How well do first-principles methods describe Tc2Al (I4/mmm)?

Lattice constant a. In the lab it is 2.98 Å (MoSi2 type) and 2.977 Å (MoSi2 type). Calculations give 2.952 Å with PBEsol.

Density. Measurements give 8.895 g/cm³ (X-ray). Calculations give 8.87 g/cm³ with r²SCAN and 8.966 g/cm³ with PBEsol.

Lattice constant c. Measurements give 9.476 Å (MoSi2 type). Calculations give 9.47 Å with PBEsol.